DFT results

Crystal  Symmetry  Case  Method  Remark  Result  expt.
RbPaVO5  C2/c  -  r2SCAN  -  volume 17.1 Å³ per atom  -
BaSr3Cu4  P3m1  -  r²SCAN+rVV10  -  volume 31.6 Å³ per atom  -
BaCa2Ag4  Immm  -  r2SCAN  metallic, and in good metals electrons carry most of the heat  bulk over shear modulus 2.34; longitudinal sound speed 3.29 km/s; transverse sound speed 1.72 km/s; mean sound speed 1.92 km/s; Debye temperature 188 K; minimum lattice thermal conductivity 0.41 W/(m K)  -
KAuBr2  R-3m  -  r²SCAN+rVV10  -  formation energy -0.93 eV per atom  -
Ba2Zn2B6O13  P-1  -  r2SCAN  -  electrons per atom (filled shells, O 2p) 5.0; band centre from the valence band top (filled shells, O 2p) -3.04 eV  -
Sn6PTe3S2  C2/m  -  r²SCAN+rVV10  -  volume 27.0 Å³ per atom  -
BaGe2O2N2  Pbcn  -  r2SCAN  -  energy above hull 1 meV/atom; cohesive energy 5.02 eV/atom; density 5.54 g/cm³  -
HgNpSnCl6  P312  -  r²SCAN+rVV10  -  mean Bader basin volume (Hg) 44.3 Å³; mean Bader basin volume (Np) 18.6 Å³; mean Bader basin volume (Sn) 22.5 Å³; mean Bader basin volume (Cl) 34.1 Å³  -
C4H4Br2CuN8O6  P2_1/c  -  r²SCAN+rVV10  -  energy above hull 840 meV/atom; cohesive energy 3.95 eV/atom; density 2.80 g/cm³  -
KAg2AmTe4  I4mm  -  r²SCAN+rVV10  -  electrons per atom (filled shells, K 3p) 6.0; band centre from the Fermi level (filled shells, K 3p) -14.39 eV; electrons per atom (filled shells, Ag 4d) 9.9; band centre from the Fermi level (filled shells, Ag 4d) -4.50 eV; electrons per atom (filled shells, Am 6d) 2.0; electrons per atom (filled shells, Am 5f) 6.7  -
Na3P3O6N3H3·H2O  C2  -  r2SCAN  -  electron mass (at 21° from [10−1]) 0.52 m_e; electron mass (at 7° from [101]) 0.54 m_e; electron mass (along b) 0.55 m_e  -
lead(II) arsenate  R-3m  -  r2SCAN  -  formation energy -1.43 eV per atom  Pb3(AsO4)2 (phase not stated): formation enthalpy = -1780.2 kJ/mol, or -1.4193 eV/atom (single crystal, 298.15 K)
K2CuTaSe4  Fddd  -  HSE06  -  theoretical least direct gap 2.96 eV; theoretical band gap with spin-orbit coupling 2.84 eV; theoretical least direct gap with spin-orbit coupling 2.93 eV  -
CsPuS2  R-3m  -  r²SCAN+rVV10  -  site moments (Pu) 4.75 μB; site moments (S) -0.06 μB  -
CaNiPd2Ga4  R-3m  -  r2SCAN  -  elastic constant (C11) 175 GPa; elastic constant (C12) 91.6 GPa; elastic constant (C13) 46.9 GPa; elastic constant (C33) 110 GPa; elastic constant (C44) 32.6 GPa; elastic constant (C14) -22.9 GPa  -
GdBe3As3  R-3  -  r2SCAN  -  net magnetic moment 0.00 μB per atom  -
Ni2Pd9Ag  P4/mmm  -  r2SCAN  -  magnetisation 0.31 T; spin polarisation at Fermi level -45 %  -
SrAlB3O7  Cmme  -  r2SCAN  -  mean electron effective mass 0.78 electron masses  -
LiCu3O2  Ibam  -  r2SCAN  -  nearest neighbours (Cu–O) 1.87 Å; nearest neighbours (Li–O) 1.98 Å  -
La2AgSi3  Imm2  -  r2SCAN  -  mean Bader charge (La) 1.48 e; mean Bader charge (Ag) -0.76 e; mean Bader charge (Si) -0.73 e  -
Zr3Ru2  P4/mmm  Ru-99 Mossbauer data  r2SCAN  -  mean isomer shift against Ru metal -0.04 mm/s  -
BaAgScSe2S  Cmcm  -  HSE06  -  theoretical band gap 1.85 eV  -
PdPuOTe2  P4/nmm  -  r2SCAN  -  electrons per atom (filled shells, O 2p) 4.7; band centre from the Fermi level (filled shells, O 2p) -4.88 eV; electrons per atom (filled shells, Te 5s) 1.7; band centre from the Fermi level (filled shells, Te 5s) -11.34 eV; electrons per atom (filled shells, Te 5p) 4.2; band centre from the Fermi level (filled shells, Te 5p) -2.89 eV  -
SmFe2Ge2  I4/mmm  -  r2SCAN  -  states at the Fermi level per eV per atom of its element (Sm 5d) 0.36; states at the Fermi level per eV per atom of its element (Fe 3d) 0.50; states at the Fermi level per eV per atom of its element (Ge 4s) 0.015; states at the Fermi level per eV per atom of its element (Ge 4p) 0.15  -